DFT results

RPBE on r2SCAN geometries run on tantalum nitride (TaN) (P-62m), Os solute, chemical potentials bounded by the elemental phases or spontaneous vacancy formation, competing compounds not considered (remark: the same calculation in r2SCAN missed its lab check; may not be converged with the cell's size; this route is in doubt) finished: Ta-rich equilibrium activation enthalpy of diffusion via V_Ta, with its most stable site as the zero of energy = 5.19 eV, Q (V_Ta mechanism, equilibrium, N-rich, from the most stable site) = 3.22 eV